Task: estimate the HSE06-D3(BJ)//r2SCAN+rVV10 result for the reaction Si2H6(g) → Si2H5* + H* (dissociative adsorption) at neighbouring atoms of two dimers in one row (bare Ge and bare Ge) on clean Ge(001)-2x1 (2.56 nm² slab cell) (remark: r2SCAN+rVV10 missed its lab check on barriers).
Answer: activation barrier relative to the adsorbed state 0.62 eV, transition-state energy relative to the separated reactants -0.11 eV, ΔE‡_rev 1.49 eV and effective energy barrier (largest climb from any state to any later state on the path) 0.62 eV

Q: What does HSE06 give for an O vacancy with added N near the interface of monoclinic HfO2(001) on amorphous SiO2 (d_int = 0.6 Å (in a-SiO2, from interface #1)) (remark: one site in one model)?
A: The net spin moment of the cell at charge -1 is 0.00 μB, the d_min of the N atom (bond to Si, q = -1) is 1.673 Å and the IAO charge on the nitrogen atom (q = -1) is -1.11 e.

Q: What does HSE06 at r2SCAN's lattice give for a Be_Ga center in beta-gallium sesquioxide (charge -1, at a 4-fold site of Ga, Cs symmetry, atom: the defect's Be, with 4 O as neighbours)?
A: The largest wavenumber from the one-atom partial Hessian (rest of the lattice frozen) is 701 cm-1.

Task: estimate the HISS result for a vacancy of Ge next to interstitial H in zinc-blende SiGe [F-43m] (an ordered alloy, net spin 1 μB at charge 0 and 0 μB at charge -1) (remark: the same atoms are lower as another defect; the spin is unsure).
Answer: ΔQ (0/-1) 5.58 amu^½ Å and maximum ionic displacement between the 0 and -1 charge states 0.50 Å

Task: estimate the PBEsol on HSE06 geometries result for a nearest-neighbor N_O–Li_i pair in baddeleyite-type hafnium(IV) oxide (charge -1, spin 1/2, on the O site with 4 Hf at a mean 2.20 Å, about C1 symmetry, nucleus: O with 1 Li at 2.03 Å and 4 Hf at 2.14 to 2.30 Å, 3.93 Å from the atom with the most spin) (remark: this charge is never the stable one).
Answer: ¹⁷O Fermi contact term -4.38 MHz, anisotropic part b of the ¹⁷O hyperfine interaction (A∥ = a_iso + 2b) -3.58 MHz, oxygen-17 quadrupole coupling constant (QCC) 0.96 MHz and integrated spin magnetization in the atom's Voronoi volume 0.030 electrons

Q: What does PBE0-D3(BJ)/SMD//B3LYP-D4 give for Si-C scission in Si(OH)3-C2H5 by H3O⁺-mediated hydrolysis in water, modelling a low-k film before or after plasma exposure (dissociative mechanism, 3 additional explicit waters, etchant concentration 1 mol/L) (remark: this method missed its lab check; probably too high, as the hydronium must stay beside the bond)?
A: The largest free energy barrier at 25 °C measured from the reactants or any preceding minimum is 161.9 kJ/mol and the log10 of the reaction rate per bond in 1/s from the Eyring equation at 25 °C with 1 M etchant is -15.6.

Q: What does r2SCAN ΔSCF give for an O atom (of a hydroxyl; neighbours Zn at 2.02 Å (which has 4 O), In at 2.15 Å (6 O), In at 2.26 Å (6 O); H at 1.003 Å; 1.0 Å from the defect) at interstitial H (charge +1; as a hydroxyl; nearest metals Zn at 2.2 Å, Zn at 2.5 Å, In at 2.6 Å, In at 2.6 Å and In at 2.8 Å) in indium zinc oxide (amorphous, 1 In per 2 Zn) (remark: a learned potential made the glass; without the cell's charged background, about 0.2 eV higher per unit of positive charge)?
A: The O 1s binding energy relative to the average for oxygen in the defect-free film is 1.21 eV.

Task: estimate the r2SCAN result for a V_N–2H complex near the interface of Si3N4 on the polar GaN faces (GaN(000-1)/a-Si3N4, N face, interface 2, distance 1.4 Å into a-Si3N4) (remark: one site in one model; this method missed its lab check).
Answer: bond length N-H (q = +1) 1.024 Å, harmonic N-H stretch frequency at charge +1 3394 cm-1, N-H stretch wavenumber with anharmonic correction, charge +1 3241 cm-1, harmonic N-D stretch wavenumber at charge state +1 2480 cm-1 and anharmonic stretch wavenumber of the N-D bond, charge +1 2398 cm-1

Q: What does transition-state theory with Eckart tunneling on PBE0-D3(BJ)//ωB97X-D3(BJ) give for gas-phase silyl group transfer between NbCl5 and Si2Cl6 producing Nb(SiCl3)Cl4 and SiCl4 (remark: not checked against measurements)?
A: The log₁₀ of the second-order rate constant (cm³ molecule⁻¹ s⁻¹) in the infinite-pressure limit at 100 °C is -38.6, the log₁₀ of the second-order rate constant (cm³ molecule⁻¹ s⁻¹) in the infinite-pressure limit at 200 °C is -33.8, the log₁₀ of the second-order rate constant (cm³ molecule⁻¹ s⁻¹) in the infinite-pressure limit at 300 °C is -30.6 and the log₁₀ of the second-order rate constant (cm³ molecule⁻¹ s⁻¹) in the infinite-pressure limit at 400 °C is -28.3.

Q: What does r2SCAN give for Ge at the Σ19 (116)[1-10] symmetric tilt grain boundary in bcc Mo (substituting for Mo 1.9 Å from the boundary plane, one solute atom per 0.61 nm²) (remark: this method missed its lab check)?
A: The ΔE_seg (bulk Mo substitutional reference, negative = exothermic segregation) is -0.56 eV.

Task: estimate the r2SCAN on r2SCAN+rVV10 geometries result for one Ar atom in MgAl2O4 (amorphous) (remark: not checked against measurements; a learned potential made the glass).
Answer: E(host + gas) − E(host) − E(free gas) at the most stable site (median of 5 cells) 1.68 eV

Task: estimate the rev-vdW-DF2 result for the reaction 7 Al(CH3CH(CH2)CH3)3(g) + Zr(N(CH3)2)4(g) → ZrAl3(s) + 4 Al(CH3CH(CH2)CH3)2(N(CH3)2)(g) + 13 CH3C(CH2)CH3(g) + 13/2 H2(g) (remark: this method missed its lab check, putting depositions too far uphill).
Answer: ZPE-uncorrected reaction energy (electronic energies only) 7.23 eV, Gibbs free energy change at 200 °C for gaseous reactants and products each at 1 bar -5.13 eV, Gibbs free energy change at 300 °C for gaseous reactants and products each at 1 bar -7.34 eV and Gibbs free energy change at 400 °C for gaseous reactants and products each at 1 bar -9.55 eV